* bare monoclinic-phase ZrO2 (001) substrate, Si atom (in C3H9Si; bonded to 3 C, and to O of the surface) of reacted SiMe3Cl (split into C3H9Si (on O) and Cl (on Zr)), coverage 0.93 × 10¹⁴ cm⁻²: r²SCAN+rVV10 (remark: the surface is metastable, as it has a lower form; other products may be lower) shortest bond length Si-C 1.86 Å, longest bond length Si-C 1.87 Å, bond length Si-O (to the surface) 1.69 Å, height above the adsorbate-free surface's top heavy atom 1.8 Å
* clean 4H-SiC(11-20) surface, surface Si atom (bonded to 3 C, and to Cl of the adsorbate; 0.2 Å below the adsorbate-free surface's top heavy atom; one of 2 alike) beside reacted BCl3 (split into BCl2 (on C and Si) and Cl (on Si)), coverage 0.93 × 10¹⁴ cm⁻²: r²SCAN+rVV10 (remark: other products may be lower) shortest bond length Si-C 1.76 Å, longest bond length Si-C 1.88 Å, bond length Si-Cl (to the adsorbate) 2.33 Å